Relaxed structures from a DFT study of these cases:
- C on N's site with added H near the interface of SiO2 on the polar faces of GaN
- C on N's site near the interface of SiO2 on the polar faces of GaN

They can include metastable forms and reference structures, such as a clean host or a free molecule. Learned potentials proposed many of the starting structures, and made any amorphous part.

A periodic cell (CGa79H7N74O73Si33, charge +1, net moment 1 μB), relaxed in r2SCAN:
267
Lattice="11.4786 0 0 -0.4415 11.4701 0 0.483 -0.349 25.1699" pbc="T T T"
N 2.309 8.849 0.432
N 8.464 7.204 0.505
N 4.6 11.113 0.604
N 9.388 4.183 0.694
N 6.254 4.884 0.741
N 3.229 5.734 0.712
N 0.126 6.482 0.704
N 5.414 8.013 0.68
N 1.895 0.462 0.845
N 1.019 3.467 0.841
N 10.716 9.565 0.82
N 7.727 10.357 0.841
N 10.323 1.186 0.898
N 7.199 1.924 0.888
N 4.112 2.721 0.957
Ga 10.261 7.737 1.24
Ga 4.077 9.347 1.216
Ga 3.723 0.882 1.348
Ga 11.134 4.741 1.343
Ga 8.022 5.434 1.257
Ga 1.885 7.064 1.257
Ga 7.202 8.551 1.316
Ga 1.034 10.089 1.314
Ga 6.764 0.112 1.385
Ga 8.982 2.426 1.418
Ga 2.768 3.998 1.433
Ga 5.002 6.207 1.366
Ga 0.57 1.704 1.494
Ga 5.883 3.185 1.512
Ga 9.461 10.888 1.488
N 1.905 7.045 3.247
N 10.262 7.775 3.232
N 4.098 9.313 3.221
N 6.756 0.117 3.346
N 3.684 0.888 3.331
N 11.163 4.722 3.304
N 8.068 5.491 3.252
N 4.99 6.255 3.309
N 7.192 8.536 3.272
N 1.029 10.068 3.279
N 0.589 1.676 3.417
N 8.955 2.424 3.373
N 5.872 3.185 3.427
N 2.775 3.975 3.368
N 9.423 10.84 3.413
Ga 9.395 4.224 3.918
Ga 3.22 5.769 3.945
Ga 0.126 6.522 3.894
Ga 8.517 7.268 3.912
Ga 5.421 8.046 3.924
Ga 2.355 8.814 3.928
Ga 10.75 9.538 3.941
Ga 1.918 0.374 3.962
Ga 10.294 1.163 4.017
Ga 7.193 1.896 4.003
Ga 4.09 2.675 4.001
Ga 1.008 3.471 3.991
Ga 6.315 4.99 3.961
Ga 7.641 10.312 3.968
Ga 4.548 11.075 3.96
N 1.901 0.376 5.918
N 7.176 1.908 5.944
N 1.011 3.454 5.927
N 9.418 4.2 5.869
N 6.319 4.989 5.912
N 3.235 5.754 5.899
N 0.133 6.517 5.874
N 8.523 7.274 5.876
N 5.437 8.035 5.906
N 2.359 8.822 5.896
N 10.757 9.553 5.898
N 7.641 10.314 5.928
N 4.55 11.08 5.928
N 10.294 1.15 5.966
N 4.085 2.687 5.955
Ga 8.944 2.429 6.529
Ga 11.168 4.726 6.523
Ga 8.121 5.467 6.466
Ga 1.91 7.034 6.503
Ga 10.278 7.792 6.538
Ga 9.421 10.81 6.548
Ga 6.759 0.12 6.571
Ga 3.657 0.885 6.559
Ga 0.6 1.665 6.565
Ga 5.863 3.212 6.566
Ga 2.758 3.985 6.561
Ga 4.988 6.255 6.578
Ga 7.201 8.539 6.577
Ga 4.121 9.3 6.578
Ga 1.023 10.077 6.574
H 7.185 6.12 8.024
N 1.925 7.039 8.439
N 6.762 0.132 8.53
N 3.639 0.883 8.513
N 0.604 1.664 8.524
N 8.912 2.443 8.457
N 5.814 3.196 8.516
N 2.708 4 8.508
N 11.128 4.715 8.473
N 10.287 7.827 8.495
N 9.437 10.81 8.501
C 7.961 5.575 8.571
N 4.976 6.248 8.563
N 7.204 8.566 8.552
N 4.136 9.299 8.557
N 1.028 10.092 8.554
Ga 10.267 1.171 9.021
Ga 0.15 6.525 9
Ga 7.155 1.938 9.142
Ga 4.029 2.702 9.081
Ga 9.343 4.218 9.096
Ga 2.341 8.792 9.145
Ga 4.546 11.119 9.137
Ga 1.906 0.393 9.236
Ga 0.963 3.453 9.192
Ga 3.197 5.763 9.184
Ga 5.469 8.011 9.229
Ga 10.764 9.558 9.218
Ga 7.675 10.346 9.18
Ga 8.561 7.335 9.264
Ga 6.2 4.908 9.351
N 10.227 1.187 10.896
N 0.225 6.523 10.87
N 3.983 2.748 10.967
N 9.342 4.218 11.041
N 7.119 1.954 11.091
N 3.226 5.753 11.12
N 2.375 8.794 11.098
N 7.741 10.366 11.13
N 4.534 11.143 11.121
N 0.892 3.427 11.216
N 8.525 7.291 11.235
N 1.924 0.405 11.291
N 6.191 4.931 11.33
N 5.487 8.039 11.251
N 10.796 9.491 11.26
Ga 4.132 9.334 11.502
Ga 11.094 4.84 11.601
Ga 6.798 0.158 11.717
Ga 0.425 1.568 11.724
Ga 8.916 2.425 11.667
Ga 10.361 7.603 11.714
Ga 9.536 10.912 11.694
Ga 3.741 1.034 11.759
Ga 5.709 3.094 11.785
Ga 2.709 3.983 11.805
Ga 8.01 5.456 11.78
Ga 1.891 7.004 11.77
Ga 7.267 8.626 11.923
Ga 1.096 10.039 11.928
Ga 4.905 6.265 12.004
O 10.653 6.035 13.065
O 10.969 0.344 13.19
O 4.875 2.027 13.229
H 2.728 3.929 13.332
H 1.704 6.915 13.294
O 8.95 2.009 13.431
O 6.646 -0.159 13.457
O 8.204 5.28 13.561
O 7.396 8.943 13.71
O 1.467 9.767 13.668
O 4.807 6.374 13.819
Si 9.828 0.943 14.262
Si 9.617 5.575 14.255
Si 7.075 10.368 14.426
O 8.505 11.131 14.743
Si 4.96 2.424 14.834
O 6.061 3.635 14.872
O 3.147 8.072 14.897
O 10.155 4.253 14.981
Si 2.387 9.501 14.953
O 3.558 10.638 14.956
Si 3.924 6.674 15.142
O 3.509 2.916 15.34
O 2.807 5.486 15.321
O 9.623 6.838 15.265
O 10.584 1.684 15.479
O 0.987 3.496 15.705
O 6.108 10.252 15.733
O 5.431 1.201 15.763
Si 2.494 4.024 15.948
Si 10.898 3.206 15.958
O 7.368 5.853 16.018
Si 4.735 11.08 15.992
Si 6.78 4.324 16.161
O 1.541 9.578 16.311
Si 8.52 6.953 16.433
O 4.769 6.797 16.555
O 7.91 3.308 16.702
O 8.19 8.531 16.652
O 10.504 9.876 16.855
O 5.622 4.453 17.294
O 10.352 3.352 17.49
O 2.644 4.12 17.529
Si 0.494 9.596 17.516
Si 9.025 9.656 17.49
O 4.213 10.798 17.493
O 8.115 10.981 17.678
Si 5.271 5.94 17.866
O 9.119 6.471 17.857
Si 8.816 3.209 18.054
O 0.527 8.168 18.3
O 0.909 10.794 18.544
O 6.607 6.441 18.681
O 8.562 1.825 18.829
Si 2.754 4.873 18.936
O 4.074 5.821 18.938
Si 4.87 -0.173 19.02
Si 8.005 0.32 18.989
O 9.377 9.198 19.012
O 6.413 0.276 19.132
O 8.351 4.37 19.095
Si 8.14 5.979 19.058
O 1.463 5.807 19.208
O 3.983 1.165 19.275
Si 0.994 7.306 19.595
O 2.902 3.663 19.976
O 4.026 10.061 20.016
Si 1.187 -0.136 20.071
O 2.269 8.054 20.248
O 1.633 1.407 20.283
Si 3.113 2.1 20.284
O 8.139 11.08 20.336
Si 9.424 10.107 20.362
O 8.603 6.63 20.453
O 10.688 11.103 20.495
O 11.236 7.145 20.651
Si 2.869 9.386 20.943
O 1.681 10.476 21.07
Si 9.773 7.371 21.293
O 9.472 8.954 21.482
O 3.944 2.175 21.67
O 5.404 0.049 22.318
O 3.257 8.95 22.471
Si 4.832 1.469 22.791
O 9.673 6.752 22.818
O 5.734 8.952 23.398
O 4.931 4.457 23.499
O 11.076 4.576 23.532
O 1.141 7.632 23.492
O 6.04 2.245 23.562
O 9.783 2.215 23.618
O 8.379 4.41 23.622
O 2.336 5.021 23.556
O 6.981 6.549 23.65
O 1.136 1.187 23.726
O 7.795 -0.251 23.802
O 4.287 6.896 23.787
O 8.315 8.628 23.832
Si 2.296 8.696 23.772
O 9.922 10.641 23.82
Ga 5.61 10.688 23.783
O 3.721 0.984 23.936
Ga 0.772 5.888 23.908
Si 8.538 7.044 23.932
O 1.624 10.184 23.88
Si 9.804 3.757 24.036
Ga 6.622 4.021 23.957
Ga 10.87 0.882 24.088
Si 3.783 5.371 24.084
Si 5.743 7.551 24.077
Si 8.454 10.163 24.238
Si 2.316 0.262 24.252
H 7.656 1.536 25.032
H 1.515 3.062 24.987
H 11.146 9.342 24.973
H 4.671 2.397 25.112

A periodic cell (CGa79H7N74O73Si33, charge +1, net moment 1 μB), relaxed in r2SCAN:
267
Lattice="11.4786 0 0 -0.4415 11.4701 0 0.483 -0.349 25.1699" pbc="T T T"
N 2.295 8.85 0.433
N 8.452 7.205 0.506
N 4.588 11.114 0.6
N 9.375 4.183 0.694
N 6.241 4.885 0.738
N 3.214 5.735 0.709
N 0.111 6.482 0.705
N 5.403 8.015 0.677
N 1.881 0.461 0.846
N 1.004 3.469 0.845
N 10.702 9.564 0.823
N 7.716 10.358 0.841
N 10.311 1.187 0.901
N 7.19 1.924 0.886
N 4.097 2.723 0.956
Ga 10.248 7.736 1.242
Ga 4.064 9.348 1.211
Ga 3.71 0.882 1.343
Ga 11.118 4.742 1.349
Ga 8.009 5.434 1.255
Ga 1.871 7.064 1.257
Ga 7.19 8.552 1.313
Ga 1.021 10.09 1.314
Ga 6.752 0.114 1.38
Ga 8.97 2.429 1.422
Ga 2.755 3.999 1.432
Ga 4.988 6.209 1.358
Ga 0.558 1.705 1.495
Ga 5.87 3.183 1.505
Ga 9.449 10.889 1.489
N 8.051 5.494 3.247
N 1.887 7.045 3.248
N 10.247 7.775 3.236
N 4.082 9.317 3.217
N 6.744 0.119 3.343
N 3.671 0.889 3.329
N 11.144 4.723 3.311
N 4.973 6.26 3.3
N 7.178 8.539 3.27
N 1.014 10.069 3.281
N 0.577 1.677 3.42
N 8.944 2.429 3.377
N 5.858 3.182 3.421
N 2.76 3.977 3.368
N 9.411 10.842 3.417
Ga 9.373 4.231 3.937
Ga 6.298 4.992 3.945
Ga 3.207 5.772 3.943
Ga 0.11 6.521 3.901
Ga 8.501 7.265 3.914
Ga 5.405 8.049 3.914
Ga 2.34 8.813 3.926
Ga 10.736 9.537 3.943
Ga 1.905 0.375 3.961
Ga 10.283 1.166 4.017
Ga 7.183 1.898 3.999
Ga 4.077 2.676 3.995
Ga 0.993 3.474 3.993
Ga 7.628 10.314 3.964
Ga 4.535 11.077 3.954
N 1.891 0.376 5.921
N 7.168 1.912 5.943
N 0.992 3.459 5.931
N 9.37 4.227 5.884
N 6.269 4.991 5.885
N 3.219 5.762 5.896
N 0.112 6.516 5.887
N 8.496 7.284 5.874
N 5.419 8.046 5.895
N 2.342 8.823 5.894
N 10.742 9.552 5.904
N 7.629 10.322 5.927
N 4.539 11.085 5.924
N 10.284 1.155 5.97
N 4.072 2.688 5.952
Ga 8.935 2.444 6.527
Ga 5.852 3.216 6.549
Ga 11.134 4.721 6.53
Ga 8.018 5.492 6.514
Ga 1.895 7.034 6.505
Ga 10.253 7.789 6.539
Ga 9.408 10.813 6.545
Ga 6.746 0.126 6.565
Ga 3.647 0.889 6.556
Ga 0.592 1.667 6.566
Ga 2.747 3.992 6.554
Ga 4.978 6.268 6.565
Ga 7.18 8.543 6.561
Ga 4.104 9.307 6.57
Ga 1.011 10.077 6.576
H 9.143 5.86 8.412
N 1.927 7.035 8.439
N 6.752 0.139 8.528
N 3.65 0.901 8.512
N 0.613 1.659 8.529
N 8.925 2.388 8.462
N 5.859 3.239 8.505
N 2.726 4.005 8.5
N 11.141 4.689 8.489
C 8.099 5.519 8.507
N 5.003 6.265 8.539
N 10.252 7.805 8.511
N 7.168 8.596 8.538
N 4.119 9.309 8.549
N 9.436 10.79 8.502
N 1.022 10.09 8.559
Ga 10.291 1.135 9.031
Ga 0.16 6.511 9.017
Ga 7.157 1.939 9.143
Ga 4.064 2.726 9.07
Ga 4.54 11.122 9.138
Ga 1.92 0.392 9.24
Ga 0.997 3.445 9.2
Ga 9.41 4.08 9.198
Ga 3.223 5.765 9.183
Ga 5.445 8.026 9.217
Ga 2.334 8.787 9.152
Ga 10.764 9.541 9.226
Ga 7.669 10.369 9.186
Ga 6.288 4.989 9.268
Ga 8.474 7.415 9.293
N 10.238 1.177 10.908
N 0.228 6.517 10.88
N 3.996 2.759 10.954
N 7.129 1.952 11.092
N 9.377 4.179 11.114
N 3.235 5.764 11.105
N 2.376 8.794 11.1
N 7.742 10.366 11.134
N 4.536 11.147 11.123
N 0.91 3.423 11.222
N 8.517 7.29 11.232
N 5.487 8.05 11.24
N 1.936 0.406 11.296
N 6.228 4.953 11.269
N 10.799 9.484 11.264
Ga 4.127 9.339 11.506
Ga 11.124 4.841 11.637
Ga 6.796 0.158 11.726
Ga 0.438 1.565 11.73
Ga 8.919 2.391 11.71
Ga 5.724 3.117 11.749
Ga 10.368 7.594 11.715
Ga 9.542 10.901 11.708
Ga 3.754 1.05 11.761
Ga 2.731 3.999 11.805
Ga 8.025 5.448 11.789
Ga 1.904 6.997 11.8
Ga 7.256 8.629 11.936
Ga 1.103 10.035 11.935
Ga 4.919 6.267 11.977
O 10.637 6.048 13.071
O 10.966 0.327 13.203
O 4.889 2.042 13.215
H 2.741 3.946 13.329
H 1.683 6.921 13.306
O 6.657 -0.164 13.464
O 8.928 1.967 13.463
O 8.19 5.306 13.572
O 7.395 8.935 13.72
O 1.472 9.771 13.675
O 4.816 6.365 13.795
Si 9.832 0.918 14.286
Si 9.61 5.579 14.264
Si 7.076 10.359 14.44
Si 4.966 2.432 14.824
O 8.513 11.105 14.771
O 6.069 3.641 14.87
O 3.186 8.086 14.886
O 10.147 4.237 14.957
Si 2.398 9.498 14.954
O 3.553 10.653 14.962
Si 3.944 6.676 15.126
O 3.514 2.923 15.331
O 2.824 5.495 15.323
O 9.637 6.829 15.288
O 10.597 1.677 15.486
O 0.988 3.511 15.684
O 6.102 10.25 15.74
O 5.436 1.207 15.754
Si 10.903 3.208 15.948
Si 2.498 4.032 15.938
O 7.383 5.845 16.032
Si 4.734 11.09 15.995
Si 6.786 4.319 16.166
O 1.552 9.555 16.314
Si 8.528 6.95 16.449
O 4.796 6.796 16.537
O 7.91 3.297 16.704
O 8.196 8.529 16.656
O 10.512 9.872 16.855
O 5.625 4.449 17.295
O 10.355 3.362 17.479
O 2.631 4.116 17.522
Si 0.502 9.588 17.516
Si 9.033 9.654 17.492
O 4.215 10.81 17.497
O 8.124 10.98 17.68
Si 5.277 5.941 17.857
O 9.126 6.476 17.875
Si 8.823 3.207 18.053
O 0.525 8.162 18.305
O 0.919 10.789 18.54
O 6.609 6.437 18.683
O 8.579 1.823 18.83
Si 2.754 4.873 18.927
O 4.068 5.83 18.917
Si 4.878 -0.173 19.027
Si 8.016 0.319 18.991
O 9.384 9.197 19.013
O 6.424 0.274 19.134
O 8.355 4.367 19.094
Si 8.14 5.976 19.067
O 1.464 5.805 19.213
O 3.996 1.165 19.289
Si 0.993 7.303 19.601
O 2.917 3.666 19.968
O 4.035 10.053 20.015
Si 1.196 -0.133 20.064
O 1.635 1.413 20.27
Si 3.117 2.103 20.285
O 2.265 8.057 20.253
O 8.15 11.08 20.339
Si 9.433 10.105 20.364
O 8.599 6.625 20.464
O 10.699 11.1 20.492
O 11.234 7.137 20.656
Si 2.872 9.388 20.944
O 1.694 10.489 21.067
Si 9.773 7.367 21.299
O 9.477 8.952 21.483
O 3.932 2.181 21.679
O 5.386 0.048 22.316
O 3.249 8.951 22.475
Si 4.823 1.469 22.796
O 9.67 6.752 22.825
O 5.728 8.952 23.393
O 4.92 4.461 23.497
O 11.065 4.573 23.532
O 1.129 7.632 23.493
O 6.031 2.241 23.568
O 9.769 2.214 23.618
O 8.367 4.41 23.622
O 2.324 5.024 23.553
O 6.972 6.551 23.648
O 1.124 1.189 23.728
O 7.785 -0.251 23.802
O 4.275 6.898 23.787
O 8.309 8.629 23.83
Si 2.283 8.697 23.772
O 9.912 10.643 23.822
Ga 5.6 10.689 23.775
O 3.71 0.983 23.941
Ga 0.759 5.887 23.908
Si 8.528 7.044 23.933
O 1.61 10.184 23.879
Si 9.792 3.756 24.036
Ga 6.609 4.017 23.955
Ga 10.858 0.884 24.09
Si 3.771 5.373 24.08
Si 5.733 7.552 24.073
Si 8.444 10.164 24.236
Si 2.304 0.262 24.252
H 7.65 1.537 25.03
H 1.498 3.064 24.991
H 11.133 9.34 24.976
H 4.654 2.399 25.111

A periodic cell (CGa79H7N74O73Si33, charge +2), relaxed in r2SCAN:
267
Lattice="11.4786 0 0 -0.4415 11.4701 0 0.483 -0.349 25.1699" pbc="T T T"
N 2.306 8.863 0.428
N 8.461 7.22 0.506
N 4.597 11.129 0.602
N 9.384 4.198 0.695
N 6.252 4.9 0.739
N 3.227 5.748 0.71
N 0.123 6.496 0.7
N 5.41 8.028 0.675
N 1.893 0.477 0.843
N 1.015 3.483 0.843
N 10.712 9.581 0.818
N 7.724 10.376 0.842
N 10.319 1.202 0.899
N 7.198 1.942 0.888
N 4.109 2.736 0.956
Ga 1.881 7.078 1.248
Ga 10.26 7.752 1.228
Ga 4.072 9.362 1.205
Ga 3.719 0.896 1.341
Ga 11.129 4.757 1.34
Ga 8.02 5.45 1.251
Ga 7.197 8.569 1.304
Ga 1.032 10.105 1.304
Ga 6.761 0.131 1.379
Ga 8.98 2.444 1.418
Ga 2.765 4.013 1.429
Ga 4.999 6.224 1.359
Ga 0.566 1.719 1.489
Ga 5.88 3.201 1.508
Ga 9.458 10.905 1.484
N 8.064 5.511 3.25
N 1.903 7.058 3.245
N 10.264 7.792 3.226
N 4.093 9.331 3.217
N 6.752 0.139 3.345
N 3.68 0.904 3.33
N 11.158 4.737 3.306
N 4.987 6.272 3.306
N 7.185 8.557 3.264
N 1.026 10.084 3.275
N 0.586 1.69 3.417
N 8.952 2.446 3.379
N 5.869 3.203 3.428
N 2.772 3.991 3.368
N 9.421 10.858 3.415
Ga 9.389 4.245 3.93
Ga 3.219 5.783 3.943
Ga 0.125 6.534 3.889
Ga 8.516 7.292 3.889
Ga 5.415 8.063 3.913
Ga 2.351 8.828 3.921
Ga 10.749 9.554 3.934
Ga 1.915 0.388 3.958
Ga 10.291 1.181 4.016
Ga 7.193 1.915 4.005
Ga 4.087 2.69 3.996
Ga 1.005 3.485 3.989
Ga 6.314 5.008 3.958
Ga 7.637 10.331 3.959
Ga 4.546 11.091 3.953
N 1.897 0.39 5.919
N 1.004 3.469 5.929
N 9.391 4.252 5.884
N 6.314 5.02 5.911
N 3.236 5.77 5.902
N 0.131 6.529 5.875
N 8.522 7.339 5.85
N 5.426 8.056 5.896
N 2.352 8.836 5.892
N 10.755 9.572 5.896
N 7.633 10.342 5.923
N 4.547 11.099 5.925
N 10.287 1.175 5.971
N 7.174 1.936 5.953
N 4.08 2.703 5.956
Ga 8.944 2.468 6.538
Ga 11.156 4.739 6.528
Ga 8.099 5.578 6.471
Ga 1.908 7.049 6.501
Ga 10.282 7.81 6.526
Ga 9.414 10.829 6.539
Ga 6.753 0.145 6.57
Ga 3.652 0.899 6.557
Ga 0.597 1.679 6.568
Ga 5.852 3.236 6.56
Ga 2.753 4.002 6.562
Ga 4.992 6.28 6.576
Ga 7.182 8.569 6.557
Ga 4.112 9.321 6.57
Ga 1.018 10.091 6.574
H 7.527 4.553 8.075
N 1.923 7.044 8.437
N 6.762 0.137 8.532
N 3.635 0.887 8.512
N 0.608 1.659 8.529
N 8.928 2.443 8.476
N 5.826 3.231 8.527
N 2.721 4.002 8.511
N 11.173 4.698 8.481
C 8.018 5.419 8.534
N 10.248 7.78 8.487
N 7.186 8.554 8.528
N 4.126 9.311 8.55
N 9.434 10.796 8.493
N 4.968 6.274 8.556
N 1.01 10.079 8.557
Ga 10.277 1.149 9.029
Ga 0.155 6.511 9.01
Ga 4.043 2.7 9.085
Ga 4.544 11.124 9.139
Ga 1.905 0.38 9.245
Ga 7.16 1.943 9.155
Ga 0.995 3.433 9.216
Ga 9.449 4.174 9.194
Ga 3.188 5.766 9.196
Ga 8.487 7.268 9.185
Ga 5.453 8.029 9.224
Ga 2.337 8.793 9.153
Ga 10.743 9.526 9.217
Ga 7.675 10.336 9.174
Ga 6.146 4.98 9.388
N 10.229 1.171 10.903
N 0.229 6.512 10.875
N 3.984 2.745 10.968
N 7.12 1.948 11.1
N 9.384 4.178 11.118
N 3.228 5.756 11.121
N 2.375 8.789 11.102
N 7.739 10.35 11.118
N 4.53 11.144 11.119
N 0.903 3.417 11.237
N 8.503 7.244 11.158
N 5.479 8.04 11.241
N 1.922 0.395 11.295
N 6.189 4.933 11.342
N 10.784 9.47 11.252
Ga 4.127 9.339 11.517
Ga 6.796 0.144 11.719
Ga 0.422 1.553 11.746
Ga 8.915 2.391 11.704
Ga 11.124 4.844 11.658
Ga 10.338 7.583 11.689
Ga 9.53 10.893 11.701
Ga 3.739 1.032 11.772
Ga 5.708 3.087 11.797
Ga 2.725 3.988 11.821
Ga 8.016 5.438 11.795
Ga 1.89 7.004 11.799
Ga 7.267 8.602 11.899
Ga 1.085 10.026 11.935
Ga 4.898 6.279 12.025
O 10.625 6.072 13.067
O 10.961 0.324 13.193
O 4.876 2.015 13.229
H 2.748 3.941 13.345
H 1.692 6.899 13.311
O 6.205 11.257 13.447
O 8.913 1.949 13.452
O 8.189 5.309 13.575
O 7.422 8.906 13.685
O 1.466 9.76 13.668
O 4.803 6.402 13.828
Si 9.82 0.906 14.282
Si 9.61 5.581 14.269
Si 7.08 10.32 14.422
Si 4.963 2.41 14.842
O 8.508 11.084 14.75
O 6.055 3.631 14.871
O 10.165 4.229 14.924
O 3.12 8.063 14.929
Si 2.376 9.5 14.964
O 3.558 10.627 14.95
Si 3.916 6.674 15.16
O 2.822 5.464 15.319
O 9.634 6.817 15.303
O 3.51 2.893 15.35
O 10.579 1.669 15.48
O 5.453 1.178 15.747
O 0.987 3.483 15.682
O 6.1 10.207 15.717
Si 10.897 3.199 15.939
Si 2.493 4.007 15.95
O 7.365 5.846 16.029
Si 4.741 11.06 15.986
Si 6.771 4.319 16.167
O 1.522 9.61 16.312
Si 8.514 6.946 16.456
O 4.768 6.795 16.565
O 7.902 3.302 16.699
O 8.181 8.524 16.652
O 10.484 9.886 16.855
O 5.609 4.446 17.294
O 10.346 3.369 17.464
O 2.619 4.113 17.531
Si 0.474 9.609 17.517
Si 9.007 9.656 17.493
O 4.222 10.796 17.49
O 8.082 10.971 17.676
Si 5.262 5.932 17.876
O 9.109 6.475 17.882
Si 8.816 3.207 18.047
O 0.516 8.176 18.293
O 0.884 10.804 18.549
O 6.597 6.425 18.697
O 8.58 1.818 18.816
Si 2.733 4.874 18.935
O 4.058 5.814 18.938
Si 4.861 -0.158 19.015
Si 7.992 0.325 18.986
O 9.366 9.202 19.014
O 6.399 0.31 19.134
O 8.349 4.359 19.095
Si 8.13 5.968 19.075
O 1.447 5.817 19.203
O 3.957 1.171 19.261
Si 0.983 7.317 19.588
O 2.877 3.667 19.979
O 4.019 10.079 20.017
Si 1.166 -0.13 20.077
O 2.261 8.065 20.241
O 1.611 1.412 20.29
Si 3.091 2.103 20.275
O 8.12 11.082 20.334
Si 9.406 10.11 20.365
O 8.595 6.614 20.473
O 10.671 11.104 20.51
O 11.228 7.162 20.65
Si 2.858 9.397 20.934
O 1.669 10.485 21.071
Si 9.765 7.377 21.294
O 9.445 8.956 21.484
O 3.93 2.177 21.66
O 5.417 0.07 22.313
O 3.251 8.965 22.466
Si 4.822 1.484 22.781
O 9.679 6.768 22.827
O 5.725 8.967 23.396
O 4.929 4.47 23.496
O 11.078 4.578 23.532
O 1.136 7.644 23.491
O 9.768 2.224 23.625
O 6.026 2.267 23.555
O 8.381 4.429 23.623
O 2.331 5.029 23.558
O 6.979 6.559 23.649
O 1.133 1.206 23.731
O 7.791 -0.234 23.806
O 4.285 6.904 23.781
O 8.302 8.64 23.84
Si 2.288 8.71 23.762
Ga 5.607 10.702 23.779
O 9.92 10.652 23.823
O 3.722 0.987 23.932
Ga 6.625 4.046 23.95
Ga 0.766 5.899 23.897
Si 8.536 7.056 23.93
O 1.614 10.196 23.883
Si 9.802 3.768 24.033
Ga 10.865 0.896 24.081
Si 3.777 5.383 24.08
Si 5.74 7.563 24.069
Si 2.311 0.275 24.248
Si 8.451 10.177 24.235
H 7.661 1.555 25.031
H 1.51 3.078 24.988
H 11.141 9.361 24.971
H 4.669 2.412 25.11
